Rb2Cd(SeO3)2 (R-3m, rhombohedral), H interstitial, at the chemical potential limit most favorable to the defect by r2SCAN with HSE06 band edges (remark: further charges may be stable) -> defect formation energy of the +1 charge state for E_F at the valence band edge -1.35 eV, defect formation energy of the 0 charge state for E_F at the valence band edge 2.09 eV, defect formation energy of the -1 charge state for E_F at the valence band edge 5.41 eV
YF3 (P-3c1), interstitial Y, in the growth that favours it most by r2SCAN with HSE06 band edges -> defect formation energy of the +3 charge state for E_F at the valence band edge -16.55 eV, defect formation energy of the +2 charge state for E_F at the valence band edge -9.62 eV, defect formation energy of the +1 charge state for E_F at the valence band edge -2.33 eV, defect formation energy of the 0 charge state for E_F at the valence band edge 5.92 eV, defect formation energy of the -1 charge state for E_F at the valence band edge 14.39 eV